DFT results

- MgZnSn2O6 (space group R3): DFT-PBE volume 12 Å³ per atom